| Crystal | Symmetry | System | Method | Remark | Result | lab value |
|---|---|---|---|---|---|---|
| NaHZr2O5 | Cm, monoclinic | - | BLYP | - | theoretical electronic band gap 2.81 eV | - |
| Ti-Ni-Cu compound TiNi2Cu | Fm-3m, cubic | - | PBEsol | - | density of states within about 0.2 eV of the Fermi energy 0.918 states/eV per atom; average Fermi velocity 3.325 10⁵ m/s | - |
| ordered SrHf0.5Ti0.5O3 | P4/mmm, tetragonal | - | GLLB-SC | doubtful | harmonic mean of the directional hole effective masses 1.397 m_0 | - |
| ordered TiTe1.5S0.5 | - | nanosheet | LDA | - | density of states within about 0.2 eV of the Fermi energy 0.654 states/eV per atom | - |
| β-cristobalite SiO2 | Fd-3m, cubic | +3.6% uniaxial strain parallel to [001] | PBEsol | - | average electron effective mass 0.58 m_0 | SiO2 (amorphous): electron mass = 0.5 m_e (film, tunnelling effective mass, thermally grown thin oxide, Fowler-Nordheim tunnelling) |
| ordered NaBeAs0.5Sb0.5 | P-6m2, hexagonal | - | PET-MAD-S 1.6 (machine-learned potential) | - | modulus of rigidity (Hill average) 29.14 GPa; E_Hill 69.70 GPa; c11 134.6 GPa; c12 33.10 GPa; c13 6.82 GPa; c33 42.78 GPa | - |
| β-SiC | - | +3% uniaxial strain parallel to [110] | PBE | - | lowest zone-center optical phonon frequency (negative if imaginary) 737.2 cm⁻¹; ε∞ (isotropic average) 7.085; direction-averaged n(0) 2.662 | unstrained SiC (3C, F-43m): electronic permittivity = 6.52 (300 K); unstrained SiC (β, F-43m): refractive index = 2.6446 (at 616 nm) |
| NbP | I41md | -3% biaxial strain in the (001) plane | optB88-vdW | - | ΔE vs. the undeformed cell 33.17 meV atom⁻¹; average in-plane stress (tensile positive) -11.22 GPa | - |
| Ag-Ni-Sn compound Ag3Ni3Sn2 | Pmm2, orthorhombic | - | LDA (VWN) | - | density of states within about 0.2 eV of the Fermi energy 0.666 states/eV per atom | - |
| iridium nickel silicide (IrNiSi) | F-43m, cubic | - | PBE | - | formation enthalpy 0.01 eV atom⁻¹ | - |
| ordered Mg0.5Zn0.25Cd0.25O | P-4m2, tetragonal | -2% uniaxial strain parallel to [110] | PBEsol | - | volume per atom 12.8 Å³/atom | - |
| W3VS6Se2 | Imm2, orthorhombic | - | PBE+D3(BJ) | - | theoretical electronic band gap 0.00 eV | - |